Calculated properties

1. LaHo$_3$S$_6$ [#11]: r2SCAN (remark: 4f moments left out) total magnetic moment per atom 0.00 μB per atom